Calculated properties

When the (110) surface of Ta2Co2AlSb (I-42d) (4.1 Å film) is calculated with r2SCAN meta-GGA, the E_surf is 2.34 J m-2.